Calculated properties

| formula | system | functional | remark | isotropic ²⁹Si hyperfine coupling a [MHz] | axial ²⁹Si hyperfine coupling b (A∥ = a + 2b) [MHz] |
|---|---|---|---|---|---|
| silicon | vacancy adjacent to interstitial H, charge 0, spin 1/2, about Cs symmetry, nucleus: Si with 3 Si at 2.34 Å, with the most spin | hybrid DFT (HSE06) | the isotropic part lacks core polarization | -294 | -58.9 |